Simulation summary

We ran ωB97X-D3(BJ) on gaseous P(SH)3⁺ (doublet, cation of: tris(sulfanyl)phosphine) and found that its P-S distance (center to ligand) is 2.037 Å and its S-P-S angle is 110 degrees.